DFT results

Q: What does a collision-limit estimate on PBE0-D3(BJ) give for the gas-phase reaction Si(OH)(OMe)3 → Si(OMe)3 + OH (remark: not checked against measurements)?
A: The upper limit of log10 k∞ (k∞ in s⁻¹) at 200 °C is -42.5, the upper limit of log10 k∞ (k∞ in s⁻¹) at 300 °C is -31.9 and the upper limit of log10 k∞ (k∞ in s⁻¹) at 400 °C is -24.5.